At the RPBE on r²SCAN geometries level, one impact of a neutral 5 eV H atom on Si0.5Ge0.5(100)-2×1 passivated with one chlorine atom per dimer atom (incident along the surface normal, on a trajectory passing 0.53 Å from the Cl atom 2.0 Å above the top and 1.22 Å from the Ge atom at the top, substrate at 0 K, at the moment of maximum force on the projectile) (remark: not checked against measurements; one trajectory, not a mean) shows an E_pot relative to the resting slab plus the isolated projectile of 3.53 eV.

At the HSE06 ΔSCF level, a C atom (bonded to 3 Si at 1.77 to 1.79 Å; 2.1 Å from the defect's centre; 2.0 Å into the 4H-SiC from the interface) at a Si vacancy (charge -2; spin moment 2 μB; 3.8 Å into the 4H-SiC from the interface) in a stack of SiO2 on (11-20) 4H-SiC (remark: atoms' shifts narrowly missed their lab check; one small model of the interface; the mean of any spin-split line) shows a XPS binding-energy shift of C 1s from the same atom's defect-free value of -2.71 eV.

At the HSE06 ΔSCF on r²SCAN+rVV10 geometries level, a surface In atom (bonded to 3 P, and to O of the adsorbate; 2.5 Å below the adsorbate-free surface's top heavy atom) beside intact adsorbed O2 on bare InP(110) (coverage 0.68 per nm²) (remark: its lab check passed, but had no case like this; a bond of the surface opens) shows an In 3d5/2 chemical shift referenced to the substrate's own In 3d5/2 line of 0.18 eV.

At the RPBE//rev-vdW-DF2 level, the reaction CH3NCCH2* → CH2CNCH2* + H* on Al/Cu-terminated η2-CuAl(001) (axes b < c < a) (remark: not checked against measurements) shows a reaction energy E_rxn, non-interacting separate adsorbates of 0.73 eV.

At the HSE06 level, interstitial H near the pseudomorphic Al0.25Ga0.75As/GaAs(001) interface (2.8 Å into the Al0.25Ga0.75As from interface 1, bonded to 1 As + 1 Ga at charge +1, bonded to 1 Al at charge -1) (remark: one site in one model; a metastable level; this method missed its lab check) shows a (0/-1) charge transition level above the VBM of GaAs of 0.11 eV, a thermodynamic transition level (0/-1), energy below the conduction band edge of GaAs of 1.14 eV, a (0/-1) charge transition level above the VBM of Al0.25Ga0.75As of 0.25 eV and a thermodynamic transition level (0/-1), energy below the conduction band edge of Al0.25Ga0.75As of 1.32 eV.

According to harmonic transition-state theory on optB88-vdW//rev-vdW-DF2, the reaction Mo((CH3)3CN)2(N(CH3)2)2* → Mo(CH3C(CH2)(CH3)N)((CH3)3CN)(N(CH3)2)2* + H* on Si-terminated tetragonal MoSi2(112) precovered with 19.4 Mo per nm² (supercell area of 1.65 nm²) (remark: the same calculation in rev-vdW-DF2 missed its lab check on clean surfaces' barriers; an adsorbed state may be short-lived; may be too fast, as any rise to the separated fragments isn't counted) has a log10 of the rate constant of the forward reaction in s⁻¹ at 200 °C of 7.7, a log10 of the rate constant of the forward reaction in s⁻¹ at 300 °C of 8.7 and a log10 of the rate constant of the forward reaction in s⁻¹ at 400 °C of 9.4.

According to transition-state theory on ωB97M-V//r²SCAN+rVV10, the etch step CF3I(g) → CF2 (on 1 Ga) + F (on 1 Ga) + I (on 1 P) (CF3I breaking its C-I bond) on (110)-oriented GaP with a clean surface (1.25 nm² supercell) (remark: not checked against measurements) has a log10 of the reaction rate per free site (s⁻¹) from the gas at 1 Torr and 25 °C of -15.7, a log10 of the reaction rate per free site (s⁻¹) from the gas at 1 Torr and 250 °C of -8.2, a log10 of the reaction rate per free site (s⁻¹) from the gas at 1 Torr and 600 °C of -3.9, a common logarithm of the elementary-step rate constant in s⁻¹ at 25 °C, referenced to the adsorbed state of -13.2, a common logarithm of the elementary-step rate constant in s⁻¹ at 250 °C, referenced to the adsorbed state of -2.0 and a common logarithm of the elementary-step rate constant in s⁻¹ at 600 °C, referenced to the adsorbed state of 4.0.

According to ωB97X-D3(BJ), the transition state of the gas-phase protolysis Pt(MeCp)(CH3)3 + PH3 → Pt(CH3)3(PH2) + MeCpH (singlet path; MeCpH: 1-methylcyclopentadiene) has a magnitude of the imaginary wavenumber of 1109 cm^-1, a r(C–P) for the extra bond linking the two reactants of 4.44 Å, a C-P MBO (additional reactant–reactant bond) of 0.16 and a net Hirshfeld charge on the first reactant moiety of 0.02 e.

At the r²SCAN+rVV10 level, AlEt3 adsorbed on Ge(100)-(2×1), with one OH and one H on each dimer, and every OH on the same side of the row (0.78 intact molecules per nm²) (remark: at best metastable, as a reacted form is lower in r2SCAN+rVV10) shows a shortest Al(adsorbate)-O(surface) bond length of 1.91 Å and a largest adsorption-induced change in Al-C bond length of 0.037 Å.

According to LAK on r²SCAN geometries, germanium-doped InAlP2 (P-4m2) with [Ge_In] = 1.4×10²¹ cm⁻³ (12.5% of that sublattice) (long-range-ordered alloy, regularly spaced neutral dopants, constrained to the pristine r2SCAN cell, no SO coupling) (remark: not checked against measurements) has a calculated average majority-spin Ge s-level energy in the gap above the valence-band edge of 1.87 eV, a calculated minimum energy of the majority-spin Ge s impurity band in the band gap, measured from the valence-band edge of 1.61 eV, a calculated upper band edge of the in-gap Ge s level (majority spin) above the VB edge of 2.02 eV, a filling of the majority-spin germanium s level in the gap of 97 % and a Ge-projected weight of the majority-spin Ge s level within the bandgap of 28 %.

According to RPBE on r²SCAN geometries, Ge on C's site in MoC [P-6m2] (rich limits set by the pure elements or spontaneous vacancies, ignoring other compounds) (remark: not checked against measurements) has a solution energy of Ge under Mo-rich conditions, relative to bulk Ge of 3.48 eV and a solution energy of Ge under C-rich conditions, relative to bulk Ge of 3.85 eV.

At the HSE06 on r²SCAN geometries level, a Ga atom (bonded to 4 O; 3.41 Å from the defect) (the higher in coupling of 2 such) at an O vacancy with two H 4.0 and 5.8 Å away (charge +2; as one H on metal and a hydroxyl; the missing O was bonded to 3 Ga; the metals nearest to the vacant site are Ga at 2.1 Å, Ga at 2.2 Å, Ga at 2.6 Å, Ga at 2.8 Å and Ga at 3.0 Å) in amorphous In-Ga oxide (In:Ga = 1:5) (remark: such values missed their lab check; a learned potential made the glass; includes a lasting rearrangement of the glass) shows a nuclear quadrupole coupling constant C_Q of ⁷¹Ga of -15.1 MHz.

According to HSE06 on r²SCAN+rVV10 geometries, h-BN-like bulk Al0.75Sc0.25N (layers kept flat) with 8.33% cation-site Be and 8.33% anion-site O substitution (fully relaxed, single Al32Sc12Be4N44O4 SQS) (remark: not checked against measurements) has a relative energy with respect to the wurtzite phase of 119.3 meV per formula unit.

At the r²SCAN+rVV10 on rescaled rev-vdW-DF2 geometries level, boron interstitial in the subsurface region of Ru(10-10) (1.4 B atoms/nm², lowest-energy site 2.15–4.3 Å below the surface) (remark: the same calculation in rev-vdW-DF2 missed its lab check on pure metals) shows an incorporation energy of B with μ_B = E(BH3) − 3/2 E(H2) (gas-phase molecules, negative when exothermic) of 0.02 eV and an E_rel with respect to B_ads of 1.43 eV.

According to transition-state theory with Eckart tunneling on r²SCAN-D4//ωB97X-D3(BJ), the gas-phase abstraction Si(CH3)3(N(CH3)2) + NH2 → Si(CH2)(CH3)2(N(CH3)2) + NH3 has a base-10 logarithm of the limiting high-pressure rate constant k∞ in cm³ molecule⁻¹ s⁻¹ at 100 °C of -14.2, a base-10 logarithm of the limiting high-pressure rate constant k∞ in cm³ molecule⁻¹ s⁻¹ at 200 °C of -14.1, a base-10 logarithm of the limiting high-pressure rate constant k∞ in cm³ molecule⁻¹ s⁻¹ at 300 °C of -14.0 and a base-10 logarithm of the limiting high-pressure rate constant k∞ in cm³ molecule⁻¹ s⁻¹ at 400 °C of -13.9.

According to r²SCAN on HSE06 geometries, a pair made of Be at the Ga position and the N vacancy in hexagonal GaN (charge +1, spin 1/2, about C3v symmetry, nucleus: Ga with 3 N at 1.90 to 1.91 Å, with the most spin, mean of 3 alike) (remark: this charge is never the stable one) has a ⁶⁹Ga nuclear quadrupole coupling eQV_zz/h of 74.0 MHz and a spin-up minus spin-down electron count in the atom's Voronoi cell of 0.185 electrons.

According to harmonic transition-state theory on rev-vdW-DF2, the reaction SiCl3N(C(CH3)(NCH(CH3)2))(CH(CH3)2)* → SiCl2N(C(CH3)(NCH(CH3)2))(CH(CH3)2)* + Cl* on Ni/Si-terminated NiSi(010) (axes b < a < c) (remark: this method missed its lab check on barriers; a lower, chelated state may have been missed) has a log10 of the rate constant of the forward reaction in s⁻¹ at 200 °C of 6.3, a log10 of the rate constant of the forward reaction in s⁻¹ at 300 °C of 7.3 and a log10 of the rate constant of the forward reaction in s⁻¹ at 400 °C of 8.1.

At the rev-vdW-DF2//r²SCAN+rVV10 level, the reaction Ge-O-H* + LaCp3 → Ge-O-La(C5H5)2* + CpH (next cycle's ligand exchange; following O-H* + GeCl4 → O-GeCl3* + HCl and then O-GeCl3* + H2O → O-GeCl2(OH)* + HCl and then O-GeCl2(OH)* + H2O → O-GeCl(OH)2* + HCl and then O-GeCl(OH)2* + H2O → O-Ge(OH)3* + HCl; the grafted Ge is bonded to one O of the surface) on low-cristobalite SiO2(101) carrying 4.9 single (Q³) SiOH groups per 100 Å² (cell area 1.63 nm²) (remark: not checked against measurements) shows a pre-reaction adsorption energy (negative = energetically favorable) of -1.30 eV, an overall reaction energy ΔE (isolated reactants → isolated products) of -0.44 eV, an overall reaction energy at the most favourable site found (isolated reactants → isolated products) of -0.88 eV, a reaction energy ΔE from non-interacting reactants to adsorbed products, desorption not included of -1.13 eV and a ΔE_des (gaseous product) of 0.70 eV.

At the RPBE//rev-vdW-DF2 level, the surface reaction CHCHO* + O* ⟶ CHCO* + OH* on the Ir(100) slab (remark: not checked against measurements) shows a reaction energy E_rxn, non-interacting separate adsorbates of -0.46 eV.

According to PBEsol on HSE06 geometries, a pair made of La at the Al position and Y at the Al position in corundum (Al2O3) (charge +2, spin 1, about C1 symmetry, nucleus: O with 3 Al at 1.87 to 2.01 Å and 1 O at 2.11 Å, with the most spin) has a Fermi contact hyperfine coupling a_iso of ¹⁷O of -16.4 MHz, a ¹⁷O dipolar hyperfine coupling T (A∥ = a_iso + 2T) of -35.4 MHz, a quadrupolar coupling constant χ of oxygen-17 of -6.34 MHz and a spin-up minus spin-down electron count in the atom's Voronoi cell of 0.441 electrons.

According to r2SCAN, P on Si's site next to a vacancy of Zr in ZrSiO4 [I41/amd] (in its lowest form at each charge) (remark: not checked against measurements) has a relaxation volume for q = -1, EF at the VBM of 2.9 Å³, a V_rel (q = -1, EF = CBM) of -1.6 Å³, a biaxial strain coefficient of the formation energy ((001) plane, tensile strain positive) in charge state -1, Fermi energy at the valence-band maximum of -29 meV/%, a dE_f/dε for uniaxial stress ∥ [100] (ε > 0 in tension, q = -1, EF = E_VBM, min. over orientations) of -94 meV/% and a max ∂E_form/∂ε for [100] uniaxial stress, tension positive, maximum taken over orientations, charge state q = -1, εF = VBM of 66 meV/%.

At the transition-state theory with Eckart tunneling on r²SCAN-D4//ωB97X-D3(BJ) level, the protonolysis reaction MoO(CH3O)2Cl2(g) + CH3OH(g) → MoO(CH3O)3Cl(g) + HCl(g) (remark: the same calculation in ωB97M-V missed its lab check on rates) shows a base-10 logarithm of the limiting high-pressure rate constant k∞ in cm³ molecule⁻¹ s⁻¹ at 100 °C of -13.0, a base-10 logarithm of the limiting high-pressure rate constant k∞ in cm³ molecule⁻¹ s⁻¹ at 200 °C of -13.3, a base-10 logarithm of the limiting high-pressure rate constant k∞ in cm³ molecule⁻¹ s⁻¹ at 300 °C of -13.5 and a base-10 logarithm of the limiting high-pressure rate constant k∞ in cm³ molecule⁻¹ s⁻¹ at 400 °C of -13.6.

At the r²SCAN (VASP) level, interstitial lithium at a coherent (111) twin boundary in cubic Si [Fd-3m] (charge state +1, relative to its most stable bulk site) (remark: not checked against measurements) shows an E_seg (0.0 Å from the fault midplane, coordinated by 6 Si) of -0.133 eV, an E_seg (2.8 Å from the fault midplane, coordinated by 4 Si) of -0.014 eV, an E_seg (3.5 Å from the fault midplane, coordinated by 4 Si) of -0.009 eV and an E_seg (4.7 Å from the fault midplane, coordinated by 6 Si) of 0.679 eV.

At the PBEsol on HSE06 geometries level, Ga on Zn's site next to Li on Zn's site in InGaZnO4 [P2/m] (Ga and Zn ordered in rows, charge +1, spin 1/2, about C1 symmetry, nucleus: Ga with 4 O at 1.83 to 1.88 Å, 2.65 Å from the atom with the most spin) shows a ⁶⁹Ga nuclear quadrupole coupling eQV_zz/h of -8.53 MHz and a spin-up minus spin-down electron count in the atom's Voronoi cell of -0.002 electrons.

According to r²SCAN+rVV10 with HSE06 band edges + a polaron self-interaction correction, Hf at the Al position in cubic ordered AlSb0.75As0.25 [P-43m] (ordered alloy) (remark: such peaks were too low in GaN; this method missed its lab check on levels) has an emission maximum assuming radiative hole capture by a center of charge 0 of 1.06 eV.

According to r2SCAN, R3m InGaZnO4 with Ta substituted for 4% of the Ga atoms (4.9×10²⁰ cm⁻³) (Ga/Zn layer-ordered crystal, periodic neutral dopants, pristine r2SCAN cell, no SOC) (remark: not checked against measurements) has a first moment of the second-lowest Ta d-derived conduction-band level, measured from the VBM of 4.31 eV, a lower band edge of the next-to-lowest Ta d level inside the conduction band, above EV of 4.23 eV, an upper edge of the second-lowest Ta d resonance in the conduction band relative to the VBM of 4.37 eV, a filling fraction of the second-lowest-lying Ta d state in the conduction band of 0.0 % and a second-lowest Ta d conduction-band level weight on Ta of 45 %.

At the DD-PBE0 on HSE06 geometries level, a pair made of C at the N position and Mg at the Al position in wurtzite AlN (charge 0, spin 1, about Cs symmetry, nucleus: Al with 3 N at 1.85 to 1.88 Å and 1 C at 2.01 Å, 2.01 Å from the atom with the most spin, mean of 2 alike) (remark: the ground state is unsure) shows a ²⁷Al CQ of 9.50 MHz and a spin-up minus spin-down electron count in the atom's Voronoi cell of 0.060 electrons.

According to HSE06, Te at the O position in bixbyite In2O3 [Ia-3] (net spin moment: 0 μB for charge +2, 1 μB for charge +1) (remark: one charge is never the lowest (negative U)) has a total mass-weighted distortion ΔQ (+2/+1) of 3.63 amu^½ Å and a maximum atomic displacement between charge states +2 and +1 of 0.20 Å.

According to r²SCAN on r²SCAN+rVV10 geometries, a surface Zr atom (bonded to 5 O, and to O of the adsorbate; 1.1 Å below the adsorbate-free surface's top heavy atom) beside intact adsorbed CF3COOH on clean m-ZrO2(-111) (adsorption density 0.75 nm⁻²) (remark: at best metastable, as a reacted form is lower; a bond of the surface opens) has a Zr Bader charge (ground state) of 2.64 e and a Bader charge on Zr in the core-hole state, including the charge of the hole of 2.69 e.

According to HSE06-D3(BJ)//r²SCAN+rVV10, a neutral Pb atom on Si's site in clean Si(001)-2×1 with +1.5% in-plane biaxial strain (2.44 nm² supercell) (remark: r2SCAN+rVV10 missed its lab check) has a segregation energy from the ninth to the top atomic layer, negative if favourable of -1.54 eV, a segregation energy to the 2nd atomic layer from the 9th (negative = energetically favored) of -0.38 eV, an E(layer 3, between dimer rows) − E(layer 9) of -0.41 eV, an energy of the atom in the fourth layer between the dimer rows relative to the ninth layer of -0.31 eV, a fourth-layer segregation energy under a dimer row, referenced to the ninth layer, negative if favourable of 0.18 eV and a sixth-layer segregation energy, referenced to the ninth layer, negative if favourable of -0.02 eV.

At the r²SCAN+rVV10 level, polar orthorhombic (Pca21) Hf0.25Zr0.75O2 with Ge on 3.12% of the cation sites (stress-free, one quasi-random Zr24Hf7GeO64 cell, uniform polarization reversal with oxygen crossing the cation planes, through Pbcm) (remark: this method missed its lab check; real films switch at far lower fields) shows an Ec,int from the path's maximum slope, forward direction of 14.8 MV/cm and an ideal coercive field from the steepest point of the switching energy profile, backward of 15.0 MV/cm.

At the HSE06 level, carbon on the oxygen site with added fluorine near the interface of a-HfO2 on a-InGaZnO4 (in the amorphous InGaZnO4, 0.9 Å away from interface 1) (remark: one site in one model) shows a total spin moment in charge state +5 of 0.00 μ_B.